First-principles data

HfIr8 (100) [I4/mmm, tetragonal], 8.2 Å film / TASK / work function: 4.3 eV
Ni2Si3 [P63/mmc], Al substituting for Ni, 1 in 12 / DFT-PBEsol / substitution energy: 1.9 eV